Calculated properties

At the HISS level, In6GaTe6Se (space group #8) shows a near-Fermi-level density of states (DOS, window half-width ≈ 0.4 eV) of 0.366 states/eV per atom.

At the LDA level, a (10-10)-oriented ordered Ta0.5Nb0.5W2 surface (space group #164) (11.7-Å-thick slab) shows a work function of 4.08 eV.